Relaxed structures from a DFT study of BCl3 adsorbed on bare GaSb(110)

They can include metastable forms and reference structures, such as a clean host or a free molecule. Learned potentials proposed many of the starting structures, and made any amorphous part.

A slab (BCl3Ga30Sb30), relaxed in r2SCAN+rVV10 with the first 24 atoms held:
64
Lattice="12.9496 0 0 0 12.209 0 0 0 30" pbc="T T F"
Sb 2.157 4.775 5.002
Sb 6.475 4.777 5
Sb 10.793 4.775 5.002
Sb 2.159 10.876 5
Sb 6.475 10.875 5.001
Sb 10.791 10.876 5
Ga 0 3.484 5.759
Ga 4.317 3.487 5.758
Ga 8.633 3.487 5.758
Ga 0 9.585 5.756
Ga 4.316 9.586 5.758
Ga 8.633 9.586 5.758
Sb 0 1.48 7.437
Sb 4.318 1.482 7.436
Sb 8.632 1.482 7.436
Ga 2.156 6.043 7.356
Ga 6.475 6.041 7.355
Ga 10.794 6.043 7.356
Sb 0 7.59 7.443
Sb 4.316 7.584 7.438
Sb 8.634 7.584 7.438
Ga 2.16 12.147 7.351
Ga 6.475 12.145 7.352
Ga 10.789 12.147 7.351
Sb 2.158 4.533 9.542
Ga 4.34 3.023 9.593
Ga 8.633 2.994 9.618
Ga 12.926 3.022 9.593
Sb 6.489 4.567 9.594
Sb 10.777 4.567 9.594
Ga 8.633 9.14 9.594
Ga 4.325 9.171 9.56
Ga 12.941 9.176 9.565
Sb 2.159 10.711 9.598
Sb 6.483 10.7 9.6
Sb 10.782 10.703 9.6
Ga 2.157 6.128 11.636
Sb 4.328 7.612 11.675
Sb 8.632 7.586 11.749
Sb 12.936 7.613 11.676
Sb 8.632 1.429 11.782
Sb 4.322 1.479 11.758
Sb 12.943 1.478 11.759
Ga 6.468 6.048 11.813
Ga 10.797 6.048 11.813
Ga 2.158 12.138 11.874
Ga 6.461 12.089 11.898
Ga 10.803 12.091 11.898
Ga 4.458 3.469 13.45
Ga 8.632 3.466 13.416
Ga 12.806 3.468 13.45
Ga 8.632 9.56 13.476
Ga 0.074 9.425 13.561
Ga 4.239 9.425 13.559
Sb 2.156 4.709 13.884
Sb 6.53 4.83 14.213
Sb 10.734 4.829 14.214
Sb 6.431 10.779 14.231
Sb 10.832 10.781 14.231
Sb 2.158 10.888 14.197
Cl 0.6 7.385 15.441
Cl 3.713 7.379 15.444
B 2.154 6.331 15.595
Cl 2.15 5.466 17.177

A slab (BCl3Ga30Sb30), relaxed in r2SCAN+rVV10 with the first 24 atoms held:
64
Lattice="12.9496 0 0 0 12.209 0 0 0 30" pbc="T T F"
Sb 2.157 4.775 5.002
Sb 6.475 4.777 5
Sb 10.793 4.775 5.002
Sb 2.159 10.876 5
Sb 6.475 10.875 5.001
Sb 10.791 10.876 5
Ga 0 3.484 5.759
Ga 4.317 3.487 5.758
Ga 8.633 3.487 5.758
Ga 0 9.585 5.756
Ga 4.316 9.586 5.758
Ga 8.633 9.586 5.758
Sb 0 1.48 7.437
Sb 4.318 1.482 7.436
Sb 8.632 1.482 7.436
Ga 2.156 6.043 7.356
Ga 6.475 6.041 7.355
Ga 10.794 6.043 7.356
Sb 0 7.59 7.443
Sb 4.316 7.584 7.438
Sb 8.634 7.584 7.438
Ga 2.16 12.147 7.351
Ga 6.475 12.145 7.352
Ga 10.789 12.147 7.351
Sb 10.792 4.532 9.542
Ga 0.024 3.022 9.593
Ga 4.316 2.995 9.618
Ga 8.61 3.023 9.593
Sb 2.173 4.568 9.594
Sb 6.46 4.567 9.594
Ga 4.316 9.14 9.594
Ga 0.008 9.176 9.565
Ga 8.625 9.171 9.56
Sb 2.167 10.703 9.6
Sb 6.467 10.701 9.6
Sb 10.79 10.711 9.598
Ga 10.791 6.125 11.637
Sb 0.012 7.612 11.676
Sb 4.316 7.586 11.748
Sb 8.621 7.611 11.675
Sb 4.317 1.43 11.781
Sb 0.005 1.48 11.759
Sb 8.627 1.48 11.758
Ga 2.152 6.048 11.813
Ga 6.481 6.048 11.813
Ga 2.146 12.091 11.897
Ga 6.488 12.09 11.897
Ga 10.791 12.139 11.873
Ga 0.141 3.47 13.449
Ga 4.316 3.467 13.416
Ga 8.49 3.47 13.449
Ga 4.317 9.56 13.476
Ga 8.71 9.424 13.558
Ga 12.875 9.427 13.558
Sb 10.79 4.71 13.888
Sb 2.213 4.83 14.214
Sb 6.418 4.83 14.214
Sb 2.117 10.78 14.23
Sb 6.518 10.779 14.23
Sb 10.791 10.888 14.196
Cl 9.232 7.384 15.439
Cl 12.345 7.383 15.442
B 10.789 6.335 15.596
Cl 10.785 5.474 17.182
